{"formula": "HfOS", "sg": "P4/nmm, #129", "xc": "r2SCAN", "electron density of states mass [m_e]": 0.42, "effective density of conduction states at 300 K [per cm³]": 6.9e+18, "distance to the next conduction band [eV]": 1.10, "hole mass [m_e]": 0.67, "hole density of states mass [m_e]": 1.2, "effective density of valence states at 300 K [per cm³]": 3.4e+19}
{"formula": "SrCaSn", "sg": "Pnma", "xc": "r2SCAN", "electron density of states mass [m_e]": 0.39, "effective density of conduction states at 300 K [per cm³]": 6e+18, "distance to the next conduction band [eV]": 0.61, "hole mass [m_e]": 0.57, "hole density of states mass [m_e]": 1.1, "effective density of valence states at 300 K [per cm³]": 2.8e+19}
{"formula": "MnThPN", "sg": "P4/nmm, #129", "xc": "r2SCAN", "electron density of states mass [m_e]": 4.0, "effective density of conduction states at 300 K [per cm³]": 2e+20, "distance to the next conduction band of its spin [eV]": 0.00, "hole mass [m_e]": 1.3, "hole density of states mass [m_e]": 2.2, "effective density of valence states at 300 K [per cm³]": 8e+19}
{"formula": "Na2TlNpCl6", "sg": "R3", "xc": "r2SCAN+rVV10", "electron density of states mass [m_e]": 19, "effective density of conduction states at 300 K [per cm³]": 2.1e+21, "distance to the next conduction band of its spin [eV]": 0.12, "distance to the conduction bottom of the other spin [eV]": 0.73, "hole density of states mass [m_e]": 23, "effective density of valence states at 300 K [per cm³]": 2.7e+21}
{"formula": "ZrY2Cs2S6", "sg": "C2/m, #12", "xc": "r2SCAN+rVV10", "electron density of states mass [m_e]": 0.93, "effective density of conduction states at 300 K [per cm³]": 2.3e+19, "distance to the next conduction band [eV]": 0.37, "hole mass [m_e]": 0.90, "hole density of states mass [m_e]": 2.2, "effective density of valence states at 300 K [per cm³]": 8.2e+19}
{"formula": "TiK2Si3O9", "sg": "P6_3/m, #176", "xc": "r2SCAN", "electron density of states mass [m_e]": 16, "effective density of conduction states at 300 K [per cm³]": 1.7e+21, "distance to the next conduction band [eV]": 0.00, "hole mass [m_e]": 4.5, "hole density of states mass [m_e]": 8.6, "effective density of valence states at 300 K [per cm³]": 6.3e+20}
{"formula": "Cs2SiF6", "sg": "Fm-3m, #225", "xc": "r2SCAN", "electron density of states mass [m_e]": 0.53, "effective density of conduction states at 300 K [per cm³]": 9.6e+18, "distance to the next conduction band [eV]": 1.25, "distance to the next valence band [eV]": 0.00}
{"formula": "Ta4PbO11", "sg": "R32, #155", "xc": "r2SCAN", "electron density of states mass [m_e]": 5.7, "effective density of conduction states at 300 K [per cm³]": 3.4e+20, "distance to the next conduction band [eV]": 0.04, "hole mass [m_e]": 4.8, "hole density of states mass [m_e]": 7.3, "effective density of valence states at 300 K [per cm³]": 4.9e+20}
{"formula": "α-Na3PS4", "xc": "r2SCAN", "electron density of states mass [m_e]": 0.63, "effective density of conduction states at 300 K [per cm³]": 1.3e+19, "distance to the next conduction band [eV]": 0.98, "hole mass [m_e]": 1.4, "hole density of states mass [m_e]": 2.3, "effective density of valence states at 300 K [per cm³]": 8.6e+19}
{"formula": "ZnHgCl2", "sg": "I4/mcm, #140", "xc": "r2SCAN+rVV10", "electron density of states mass [m_e]": 1.1, "effective density of conduction states at 300 K [per cm³]": 2.8e+19, "distance to the next conduction band [eV]": 0.51, "hole mass [m_e]": 0.14, "hole density of states mass [m_e]": 0.55, "effective density of valence states at 300 K [per cm³]": 1e+19}
{"formula": "Hf2V2O8(SO4)", "sg": "Cc", "xc": "r2SCAN", "electron density of states mass [m_e]": 4.2, "effective density of conduction states at 300 K [per cm³]": 2.1e+20, "distance to the next conduction band [eV]": 0.10, "hole mass [m_e]": 4.2, "hole density of states mass [m_e]": 6.2, "effective density of valence states at 300 K [per cm³]": 3.9e+20}
{"formula": "VCsBr3", "sg": "P6_3/mmc, #194", "xc": "r2SCAN+U+rVV10", "electron density of states mass [m_e]": 4.4, "effective density of conduction states at 300 K [per cm³]": 2.3e+20, "distance to the next conduction band of its spin [eV]": 0.00, "hole mass [m_e]": 8.0, "hole density of states mass [m_e]": 13, "effective density of valence states at 300 K [per cm³]": 1.2e+21}
{"formula": "In5ICl4", "sg": "C2/m, #12", "xc": "r2SCAN+rVV10", "electron density of states mass [m_e]": 0.57, "effective density of conduction states at 300 K [per cm³]": 1.1e+19, "distance to the next conduction band [eV]": 0.69, "hole mass [m_e]": 0.34, "hole density of states mass [m_e]": 0.53, "effective density of valence states at 300 K [per cm³]": 9.7e+18}
{"formula": "BiYO3", "sg": "Pnma, #62", "xc": "r2SCAN", "electron density of states mass [m_e]": 0.98, "effective density of conduction states at 300 K [per cm³]": 2.4e+19, "distance to the next conduction band [eV]": 0.74, "hole mass [m_e]": 1.6, "hole density of states mass [m_e]": 1.6, "effective density of valence states at 300 K [per cm³]": 4.9e+19}
{"formula": "CsCO", "sg": "I4/mmm, #139", "xc": "r2SCAN", "electron density of states mass [m_e]": 0.62, "effective density of conduction states at 300 K [per cm³]": 1.2e+19, "distance to the next conduction band [eV]": 0.31, "hole mass [m_e]": 4.6, "hole density of states mass [m_e]": 14, "effective density of valence states at 300 K [per cm³]": 1.3e+21}
{"formula": "SnK4SiS6", "sg": "P1, #1", "xc": "r2SCAN+rVV10", "electron density of states mass [m_e]": 1.2, "effective density of conduction states at 300 K [per cm³]": 3.2e+19, "distance to the next conduction band [eV]": 0.84, "hole mass [m_e]": 7.3, "hole density of states mass [m_e]": 9.4, "effective density of valence states at 300 K [per cm³]": 7.2e+20}
{"formula": "LaTl2CsF6", "sg": "R3, #146", "xc": "r2SCAN", "electron density of states mass [m_e]": 1.4, "effective density of conduction states at 300 K [per cm³]": 4.2e+19, "distance to the next conduction band [eV]": 0.73, "hole mass [m_e]": 5.4, "hole density of states mass [m_e]": 5.6, "effective density of valence states at 300 K [per cm³]": 3.4e+20}
{"formula": "Na4Rh3IrS8", "sg": "R-3m", "xc": "r2SCAN", "electron density of states mass [m_e]": 1.0, "effective density of conduction states at 300 K [per cm³]": 2.6e+19, "distance to the next conduction band [eV]": 0.07, "hole mass [m_e]": 1.5, "hole density of states mass [m_e]": 6.2, "effective density of valence states at 300 K [per cm³]": 3.9e+20}
{"formula": "Sr6Sb2AsP", "sg": "P2_1/c, #14", "xc": "r2SCAN+rVV10", "electron density of states mass [m_e]": 0.23, "effective density of conduction states at 300 K [per cm³]": 2.8e+18, "distance to the next conduction band [eV]": 0.20, "hole mass [m_e]": 1.4, "hole density of states mass [m_e]": 1.4, "effective density of valence states at 300 K [per cm³]": 4.2e+19}
{"formula": "NpRb2I2Cl4", "sg": "C2/m, #12", "xc": "r2SCAN+rVV10", "electron density of states mass [m_e]": 21, "effective density of conduction states at 300 K [per cm³]": 2.4e+21, "distance to the next conduction band of its spin [eV]": 0.00, "hole mass [m_e]": 3.5, "hole density of states mass [m_e]": 4.1, "effective density of valence states at 300 K [per cm³]": 2.1e+20}
{"formula": "Au2CaSr4O8", "sg": "I4/mmm, #139", "xc": "r2SCAN", "electron density of states mass [m_e]": 0.83, "effective density of conduction states at 300 K [per cm³]": 1.9e+19, "distance to the next conduction band [eV]": 1.17, "hole mass [m_e]": 1.8, "hole density of states mass [m_e]": 1.8, "effective density of valence states at 300 K [per cm³]": 6e+19}
{"formula": "Mn2Ti3SbP6O24", "sg": "R3, #146", "xc": "r2SCAN+U", "electron density of states mass [m_e]": 26, "effective density of conduction states at 300 K [per cm³]": 3.4e+21, "distance to the next conduction band of its spin [eV]": 0.08, "distance to the conduction bottom of the other spin [eV]": 0.01, "hole density of states mass [m_e]": 16, "effective density of valence states at 300 K [per cm³]": 1.6e+21}
{"formula": "NaKSeO4", "sg": "I-4, #82", "xc": "r2SCAN", "electron density of states mass [m_e]": 0.62, "effective density of conduction states at 300 K [per cm³]": 1.2e+19, "distance to the next conduction band [eV]": 3.23, "distance to the next valence band [eV]": 0.00}
{"formula": "Bi2TeO5", "sg": "P21/c", "xc": "r2SCAN", "electron density of states mass [m_e]": 4.0, "effective density of conduction states at 300 K [per cm³]": 2e+20, "distance to the next conduction band [eV]": 0.29, "hole mass [m_e]": 3.1, "hole density of states mass [m_e]": 4.7, "effective density of valence states at 300 K [per cm³]": 2.6e+20}
{"formula": "MnGa2Se2S2", "sg": "P1", "xc": "r2SCAN", "electron density of states mass [m_e]": 1.3, "effective density of conduction states at 300 K [per cm³]": 3.8e+19, "distance to the next conduction band of its spin [eV]": 0.06, "hole mass [m_e]": 1.9, "hole density of states mass [m_e]": 2.6, "effective density of valence states at 300 K [per cm³]": 1e+20}
{"formula": "NdCaCsBr6", "sg": "P-31c, #163", "xc": "r2SCAN+rVV10", "electron density of states mass [m_e]": 13, "effective density of conduction states at 300 K [per cm³]": 1.2e+21, "distance to the next conduction band [eV]": 0.00, "hole mass [m_e]": 4.6, "hole density of states mass [m_e]": 11, "effective density of valence states at 300 K [per cm³]": 9.1e+20}
{"formula": "PaNaKTe3", "sg": "P2_1/m, #11", "xc": "r2SCAN+rVV10", "electron density of states mass [m_e]": 12, "effective density of conduction states at 300 K [per cm³]": 1e+21, "distance to the next conduction band of its spin [eV]": 0.04, "hole density of states mass [m_e]": 22, "effective density of valence states at 300 K [per cm³]": 2.6e+21, "distance to the next valence band of its spin [eV]": 0.02}
{"formula": "Fe4Rb2O7", "sg": "P-31m, #162", "xc": "r2SCAN+U", "electron density of states mass [m_e]": 10, "effective density of conduction states at 300 K [per cm³]": 8.2e+20, "distance to the next conduction band of its spin [eV]": 0.02, "hole mass [m_e]": 2.0, "hole density of states mass [m_e]": 4.0, "effective density of valence states at 300 K [per cm³]": 2e+20}
{"formula": "C23H32O6", "sg": "P1, #1", "xc": "r2SCAN+rVV10", "electron density of states mass [m_e]": 7.9, "effective density of conduction states at 300 K [per cm³]": 5.6e+20, "distance to the next conduction band [eV]": 0.24, "hole mass [m_e]": 18, "hole density of states mass [m_e]": 15, "effective density of valence states at 300 K [per cm³]": 1.4e+21}
{"formula": "FeRbP3O9", "sg": "P1, #1", "xc": "r2SCAN+U", "electron density of states mass [m_e]": 9.4, "effective density of conduction states at 300 K [per cm³]": 7.3e+20, "distance to the next conduction band of its spin [eV]": 0.10, "hole density of states mass [m_e]": 27, "effective density of valence states at 300 K [per cm³]": 3.4e+21, "distance to the next valence band of its spin [eV]": 1.65}
{"formula": "ZnMgBaO3", "sg": "Cmcm, #63", "xc": "r2SCAN", "electron density of states mass [m_e]": 0.35, "effective density of conduction states at 300 K [per cm³]": 5.1e+18, "distance to the next conduction band [eV]": 0.81, "hole mass [m_e]": 1.4, "hole density of states mass [m_e]": 3.6, "effective density of valence states at 300 K [per cm³]": 1.7e+20}
{"formula": "GeF4", "sg": "I-43m, #217", "xc": "r2SCAN+rVV10", "electron density of states mass [m_e]": 0.71, "effective density of conduction states at 300 K [per cm³]": 1.5e+19, "hole mass [m_e]": 5.7, "hole density of states mass [m_e]": 11, "effective density of valence states at 300 K [per cm³]": 8.8e+20, "distance to the next valence band [eV]": 0.00}